At the r2SCAN+rVV10 level, a Dy<sub>2</sub>O<sub>3</sub>(110)/cubic CdS(110) stack shows a work of separation of 0.820 J/m², a shortest distance across of 2.19 Å and an interface dipole of -1.77 eV.